rhombohedral CdGaSbS (space group No. 160) (ε_biax = +3% in the (112̄0) plane) was studied in PBEsol, where its ΔE vs. the undeformed cell equals 14.79 meV/atom and its average in-plane normal stress (+ tensile, − compressive) equals 3.036 GPa.
Within r2SCAN, ScAg3As2O8 (space group C2/m) (+2.4% biaxial strain in the (100) plane, other dimensions held) is found to have a ΔE vs. the undeformed cell of 8.397 meV/atom and an average in-plane normal stress (+ tensile, − compressive) of 4.341 GPa.